| compound | system | theory | remark | segregation energy from a substitutional site in bulk Mo (negative if bound) [eV] |
|---|---|---|---|---|
| Mo(Ca) Σ3 (111)/[1-10] symmetric tilt grain boundary, bcc Mo host with Ca at the boundary | replacing Mo at the most compressed boundary site, coverage of one solute atom per 0.69 nm² | DFT (r2SCAN) | this method missed its lab check | 0.36 |